crystal; space group; case; lab value; functional; remark; result
Au2AgGa2; P-3m1, trigonal; -; -; AM05; without LO-TO splitting; highest-frequency Γ mode without LO–TO splitting 219 1/cm
LaPtAs; I41md, tetragonal; +1.5% biaxial strain in the (110) plane; -; HSE06 hybrid DFT; -; calculated energy gap 0.00 eV
Cu3Ni2; C2/m, monoclinic; -; -; rev-vdW-DF2; -; density of states within about 0.2 eV of the Fermi energy 0.781 states/eV per atom
Bi3SbSe3Te3; R3m, rhombohedral; -; -; PET-MAD-S 1.6+D3(BJ) (machine-learned potential); without LO-TO splitting; highest-frequency Γ mode without LO–TO splitting 184 1/cm
Pb2MgSnSe4; P2/m, monoclinic; -; -; HSE06 hybrid DFT; -; calculated energy gap 0.21 eV
Cd4Zn4S7Se; P3m1, trigonal; on the lattice of Mg4Zn4S7Se; -; HSE06 hybrid DFT; -; calculated energy gap 1.96 eV
GaSb; Fm-3m; -; GaSb (F-43m): formation enthalpy -41.8 kJ/mol (298 K); r2SCAN meta-GGA; -; formation energy per atom 0.06 eV per atom
D019 Sc3In; -; -; -; OFR2; -; formation energy per atom -0.32 eV per atom
Mg2Zn3Se5; R3m, rhombohedral; -; -; DFT (PBEsol); -; "lowest zone-center optical phonon frequency (negative if imaginary) 33.30 1/cm; average ε∞ 6.228; n∞ (orientational average) 2.496; optical birefringence (extraordinary minus ordinary) -0.053"
B19 WIr; Pmma; -2.25% biaxial strain in the (010) plane, other dimensions held; -; r2SCAN meta-GGA; without LO-TO splitting; highest-frequency Γ mode without LO–TO splitting 213 1/cm
Zr4Ag3In; P4/mmm, tetragonal; -; -; DFT (PBEsol); -; atomic volume 19.5 A^3/atom
MgSn2Bi2; Cmc21, orthorhombic; -; -; DFT-LDA; doubtful: it includes the strain energy of another functional's geometry; formation energy per atom -0.03 eV per atom
Sc2C; P-3m1; -; -; r2SCAN+D3(BJ)-ATM; -; atomic volume 17.8 A^3/atom
cadmium orthogermanate (Cd2GeO4); C2/m, monoclinic; -; -; r2SCAN meta-GGA; doubtful: two programs disagree under PBEsol; static k value 22.3
MgTi2B6; P6/mmm; on the lattice of MgSc2B6; -; HSE06 hybrid DFT; -; density of states within about 0.2 eV of the Fermi energy 0.197 states/eV per atom
elpasolite Cs2KScCl6; -; -; -; r2SCAN meta-GGA; -; atomic volume 32.5 A^3/atom